r²SCAN gives thallium-doped 4H-SiC (P6_3mc) containing 3.0×10²¹ cm⁻³ of substitutional Tl_Si (6.25% of that sublattice) (supercell with periodic neutral dopants, hexagonal site neighbouring 4 C, lattice constants from r2SCAN for the undoped host, 3m site) (remark: not checked against measurements; another form is close in energy, and other methods may prefer it) a mean nearest-neighbor distance of Tl of 2.135 Å, a shortest nearest-neighbor distance of Tl of 2.128 Å, a longest nearest-neighbor distance of Tl of 2.138 Å, a displacement of Tl from the lattice site of 0.04 Å, a mean nearest-neighbor distance of the replaced atom in the undoped host of 1.888 Å and a mean linear lattice strain if the cell were freed of 1.258 %.
r²SCAN predicts that GaAs (F-43m) with Tl on 1.56% of the Ga sites (3.4×10²⁰ cm⁻³) (periodic array of neutral dopants, at the undoped r2SCAN lattice, site symmetry -43m) (remark: not checked against measurements) has a mean nearest-neighbor distance of Tl of 2.628 Å, a displacement of Tl from the lattice site of 0.00 Å and a mean nearest-neighbor distance of the replaced atom in the undoped host of 2.454 Å.